Calculated properties

rev-vdW-DF2 predicts that the elementary step NH3* → NH2* + H* on the Si-terminated (210) surface of HfSi (cell with b < c < a) has a N–H distance in the transition state, breaking bond of 1.52 Å, a magnitude of the imaginary frequency at the transition state in the rigid-slab approximation of 1225 cm^-1, a net atomic Bader charges summed over the adsorbate in the transition state of -0.52 e and a ZPE(TS) − ZPE(reactant state) of -0.21 eV.
r²SCAN+rVV10 with HSE06 band edges gives the Ni_i defect in h-BN [P63/mmc] (growth conditions chosen to minimise the dopant's formation energy, Ni chemical potential 0 eV referenced to the element) (remark: a lower state may be missing; not checked against measurements) a formation energy (charge +1, Fermi level at VBM) of 0.77 eV, a formation energy (charge 0, Fermi level at VBM) of 3.21 eV, a formation energy (charge -1, Fermi level at VBM) of 8.59 eV, a formation energy (charge -2, Fermi level at VBM) of 13.66 eV and a formation energy ΔEf with the Fermi level at the center of the bandgap of 3.21 eV.
DFT-r2SCAN predicts that Br on O's site in ZnInGaO4 [R3m] (on the 3a site with 1 Ga + 3 Zn neighbours at a mean 1.98 Å) has a bromine Bader net charge at a total defect charge of +1 of -0.54 e.
r²SCAN-D4//ωB97X-D3(BJ) gives electron-impact cracking of LuCl3 gas to LuCl2⁺ + Cl + 2e⁻ (remark: not checked against measurements) a thermochemical onset at 0 K of 12.19 eV.
r²SCAN+rVV10 predicts that a surface O atom (bonded to 2 Hf, and to Si of the adsorbate; 0.1 Å above the adsorbate-free surface's top heavy atom) beside reacted SiH3(NiPr2) (split into C6H16NSi (on O) and H (on Hf)) on clean (-111) face of HfO2 in the monoclinic phase (adsorbed at an areal density of 0.76/nm²) (remark: other products may be lower) has a d_min(O–Hf) of 2.16 Å, a d_max(O–Hf) of 2.19 Å and a surface–adsorbate O–Si bond length of 1.65 Å.
DFT-r2SCAN predicts that wurtzite Al0.75Sc0.25N with Mg on 4.17% of the cation sites and Hf on 4.17% of the cation sites (stress-free, one quasi-random Al32Sc12Hf2Mg2N48 cell, single domain) (remark: the same calculation in r2SCAN+rVV10 missed its lab check) has a d33 of 17.2 pm/V, a d31 of -6.3 pm/V, a d15 of -2.6 pm/V and a thin-film piezoelectric coefficient d33,f along c, substrate-clamped of 10.10 pm/V.
rev-vdW-DF2 predicts that the reaction of adsorbed TiHCl3 with adsorbed H to form adsorbed TiCl3 and adsorbed H2 on the Al-terminated (110) facet of Al3Ti (remark: the saddle is only one stage's, and another may be higher; DFT didn't follow the whole path) has a Ti–H distance in the transition state, breaking bond of 1.82 Å, a dTS(H–H) of the forming bond of 1.25 Å, a magnitude of the imaginary frequency at the transition state in the rigid-slab approximation of 589 cm^-1, a net atomic Bader charges summed over the adsorbate in the transition state of -1.69 e and a ZPE(TS) − ZPE(reactant state) of -0.05 eV.
scalar-relativistic r²SCAN predicts that a neutral V atom interacting with a neutral Kr atom in vacuum (lowest-energy spin-unrestricted solution found) has a ⟨S^2⟩ at 0.25 Å separation of 0.75, a ⟨S^2⟩ at 0.3 Å separation of 3.75, a ⟨S^2⟩ at 0.35 Å separation of 0.81, a ⟨S^2⟩ at 0.4 Å separation of 0.76, a ⟨S^2⟩ at 0.45 Å separation of 0.77 and a ⟨S^2⟩ at 0.5 Å separation of 0.77.
LDA on r²SCAN+rVV10 geometries predicts that a free-standing (100) film of 8 cation layers cut from tetragonal (P42/nmc) Hf0.5Zr0.5O2 (indexed on a 3.6 × 3.6 × 5.2 Å cell, Hf and Zr in alternate planes, with 3 H2O taken up on each face per 37 Å² cell) (remark: the same calculation in r2SCAN+rVV10 missed its lab check; it may have no barrier to the lower form; rough, as the bare film leaves this phase; only metastable) has an adsorption energy per H2O relative to the bare film (negative if favorable) of -1.537 eV.
DFT-r2SCAN predicts that B bound to a monovacancy in Mo [Im-3m] (vacancies in thermal equilibrium, B2H6 and H2 partial pressures of 1 bar each, neglecting compound formation) (remark: not checked against measurements) has a log₁₀ ceq (dissolved B atoms per host atom, T = 100 °C) of -20.3, a log₁₀ ceq (dissolved B atoms per host atom, T = 400 °C) of -8.1 and a log₁₀ ceq (dissolved B atoms per host atom, T = 800 °C) of -2.3.
CCSD(T)//ωB97X-D3(BJ) predicts that the gas-phase dissociative electron attachment e⁻ + GeH2(NCMe) → GeH(NCMe)⁻ (as loosely held pieces) + H (NCMe: acetonitrile) (remark: not checked against measurements) has a thermochemical onset at 0 K of 1.95 eV.
harmonic transition-state theory on rev-vdW-DF2 predicts that the formation of CH3CH2O* and H* from CH3CH2OH* on the Ru(0001) slab with EtCp preadsorbed at a surface density of 1.9 nm⁻² (cell cross-section 1.59 nm^2) (remark: this method missed its lab check on clean surfaces' barriers; any barrier to entering the layer is left out) has a log10 of the unblocked reaction probability per gas-surface encounter at 300 °C (no blocking by the layer) of -1.8.